Formula  Case  Functional  Remark  Result
5-layer stack of WS2 in AbA CaC AbA BaB AbA stacking  stacking sequence read from the bottom up, capital letters denote anions  DFT-LDA  not checked against measurements  separation of the closest atomic planes of layers 1 and 2 (numbered bottom to top) 2.938 Å; separation of the closest atomic planes of layers 2 and 3 (numbered bottom to top) 2.942 Å; separation of the closest atomic planes of layers 3 and 4 (numbered bottom to top) 2.952 Å; separation of the closest atomic planes of layers 4 and 5 (numbered bottom to top) 2.949 Å
3-layer stack of BN in Ab Bc Ca stacking  stacking sequence read from the bottom up, capital letters denote anions  r²SCAN+rVV10  -  separation of the closest atomic planes of layers 1 and 2 (numbered bottom to top) 3.280 Å; separation of the closest atomic planes of layers 2 and 3 (numbered bottom to top) 3.280 Å
a 3-layer stack of WSe2 in AbA BcB CaC stacking  sites lettered from the bottom, anions in capitals  rev-vdW-DF2  not checked against measurements  separation of the closest atomic planes of layers 1 and 2 (numbered bottom to top) 3.184 Å; separation of the closest atomic planes of layers 2 and 3 (numbered bottom to top) 3.184 Å
a 4-layer stack of MoS2 in AbA BcB CaC AcA stacking  sites lettered from the bottom, anions in capitals  rev-vdW-DF2  not checked against measurements  separation of the closest atomic planes of layers 1 and 2 (numbered bottom to top) 3.018 Å; separation of the closest atomic planes of layers 2 and 3 (numbered bottom to top) 3.016 Å; separation of the closest atomic planes of layers 3 and 4 (numbered bottom to top) 3.041 Å